Calculated properties

We ran RPBE//rev-vdW-DF2 on Rh(100) with adsorbed AlCl (remark: the same calculation in rev-vdW-DF2 missed its lab check on binding energies) and found that its adsorption free energy in the harmonic approximation at 200 °C and 10 Pa is -2.12 eV, its adsorption free energy in the harmonic approximation at 300 °C and 10 Pa is -1.89 eV and its adsorption free energy in the harmonic approximation at 400 °C and 10 Pa is -1.65 eV.
When the recoil ejection of HfBr2 from the surface of amorphous HfO2 with 6.7 OH per nm², then modified (OH replaced by Br: 6.7 per nm²) (kick along the outward normal to the group HfBr2 as a whole, which has 2 Hf-O and 1 Hf-Br bonds to the surface and whose Hf lies 2.07 Å below the highest atom, 1.19 nm² cell at 0 K, one trajectory after a recoil of 11.31 eV, the departing fragment being the kicked atoms with any ligands that hung on them, less any that have broken away) is calculated with r²SCAN molecular dynamics (remark: may be off, as the trajectory didn't conserve energy well; a learned potential made the glass), the rise of the departing fragment at a time of 23.04 fs is 0.57 Å, the rise of the departing fragment at a time of 43.92 fs is 1.03 Å, the rise of the departing fragment at a time of 67.82 fs is 1.52 Å, the rise of the departing fragment at a time of 94.31 fs is 2.01 Å, the rise of the departing fragment at a time of 124.06 fs is 2.52 Å and the rise of the departing fragment at a time of 158.27 fs is 3.04 Å.
When gaseous BiCl2 (name: bismuth dichloride) is calculated with G0W0@ωB97X-D3(BJ)//ωB97X-D3(BJ) (remark: not checked against measurements), the electron binding energy of occupied level 1, numbered downward from the highest with degenerate levels taken together is 8.4 eV, the electron binding energy of occupied level 2, numbered downward from the highest with degenerate levels taken together is 11.3 eV, the electron binding energy of occupied level 3, numbered downward from the highest with degenerate levels taken together is 11.7 eV, the electron binding energy of occupied level 4, numbered downward from the highest with degenerate levels taken together is 11.9 eV, the electron binding energy of occupied level 5, numbered downward from the highest with degenerate levels taken together is 12.5 eV and the electron binding energy of occupied level 6, numbered downward from the highest with degenerate levels taken together is 13.2 eV.
We ran PBEsol ΔSCF on r²SCAN+rVV10 geometries on a C atom (in C12H30HfN3; bonded to 3 H and C; one of 6 alike) of reacted Hf(NEt2)4 (split into C12H30HfN3 (on O) and C4H10N (on Mo)) on 0.5 ML O(3-fold hollow)/Mo(110)-(2×1) (surface coverage 0.55 nm⁻²) (remark: not checked against measurements; other products may be lower) and found that its core-level C 1s binding-energy shift (relative to C bonded to 3 H and C in gaseous Hf(NEt2)4, after adding the adsorbate-free surface's work function) is -0.28 eV.
When solid-phase Cr(C₅H₅)(CO)₃H (crystalline molecular solid, P21/c symmetry, primitive-cell Z = 4) is calculated with PBE0-D4//rev-vdW-DF2 (remark: the same calculation in rev-vdW-DF2 missed its lab check on differences between like compounds), the static sublimation energy without vibrational contributions is 80.1 kJ/mol, the heat of sublimation at 298 K is 75.6 kJ/mol and the D4 dispersion contribution to the static sublimation energy is 80.0 kJ/mol.
We ran RPBE on S diffusion along the (11-21)[1-100] symmetric tilt grain boundary in hcp Ru (remark: the same calculation in r2SCAN missed its lab check) and found that its diffusion barrier of the S_RuV_Ru pair along [1-100] is 1.55 eV, its diffusion barrier of the S_RuV_Ru pair along [11-2-6] is 1.68 eV, its sulfur interstitial or interstitialcy migration barrier in the [1-100] direction is 0.78 eV and its sulfur interstitial or interstitialcy migration barrier in the [11-2-6] direction is 0.99 eV.
When an O atom (bonded to 3 In and 1 Zn; 3.90 Å from the defect) at interstitial H (charge -1; as H on metal; nearest metals In at 1.8 Å, In at 2.3 Å, In at 2.5 Å, In at 3.1 Å and In at 3.1 Å) in indium zinc oxide (amorphous, 5 In per 1 Zn) is calculated with r2SCAN meta-GGA (remark: not checked against measurements; a learned potential made the glass; usually not the lowest form at this charge; includes a lasting rearrangement of the glass; without the cell's charged background, about 0.2 eV higher per unit of positive charge; with the core hole its sign may differ), the ΔEB(O 1s, initial state) with respect to the pristine-film O average is 0.27 eV and the initial-state contribution to the O 1s binding energy shift, referenced to the same atom with no defect present is -0.04 eV.
We ran PBEsol ΔSCF on r²SCAN+rVV10 geometries on a surface Si atom (bonded to 3 Si, and to C of the adsorbate; 0.3 Å above the adsorbate-free surface's top heavy atom) beside reacted AlMe2Cl (split into CH3AlCl (on Si) and CH3 (on Si)) on Si(111)-2×2 with adatoms plus rest atoms, clean (surface coverage 0.65 nm⁻²) (remark: its lab check passed, but had no case like this; the real surface's full reconstruction is left out; other products may be lower) and found that its EB(Si 2p3/2) (adsorbate-free surface E_vac = 0, calibrated to one experimental line) is 104.59 eV and its ΔBE(Si 2p3/2) vs. the substrate peak is 0.36 eV.
We ran r²SCAN+rVV10 on the band of the O-H stretch of weakly hydrogen-bonded OH bonded to Hf and Si (one mode per cell) at the reacting site after the step O-HfCl3* + H2Se → O-HfCl2(SeH)* + HCl (earlier: HfCl4 binds at O-H and loses Cl as HCl) on Q³ α-cristobalite SiO₂(101) surface (4.9 SiOH nm⁻²) (computational cell 1.6 nm² in area) (remark: the product may have lower forms) and found that its mean internuclear distance r of the bonds taking part in the stretch is 0.977 Å, its k∥ (Cartesian, interatomic, along the bond) is 43.4 eV/Å² and its H···O hydrogen bond distance is 2.24 Å.
When the reaction SiICH3* → SiCH3* + I* on Si-terminated Mo5Si3(110) is calculated with harmonic transition-state theory on optB88-vdW//rev-vdW-DF2 (remark: the same calculation in rev-vdW-DF2 missed its lab check on barriers), the log10(kf/s⁻¹) at 200 °C is 9.6, the log10(kf/s⁻¹) at 300 °C is 10.1, the log10(kf/s⁻¹) at 400 °C is 10.4 and the log10 of the reverse reaction rate per site in s⁻¹ at unit coverages and 300 °C is 4.4.
We ran r²SCAN with semicore states on an O atom (bonded to 2 Ga and 2 Zn at 1.82 to 2.29 Å) in gallium zinc oxide (amorphous, 5 Ga per 1 Zn) (pristine, quenched model 3) (remark: such values missed their lab check; a learned potential made the glass; the sign means little, as η is near 1) and found that its oxygen-17 quadrupolar coupling C_Q is -3.38 MHz.
We ran rev-vdW-DF2 on solid Pt(C8H5F3NO)2 (C8H5F3NO has SMILES [O-]C(=Cc1ccccn1)C(F)(F)F) (molecular crystal, space group P-1, 2 formula units per primitive cell) (remark: this method missed its lab check on differences between like compounds; probably too high, as the crystal has no thermal expansion or disorder) and found that its entropy of sublimation at 298 K and 1 bar is 246 J/(mol K).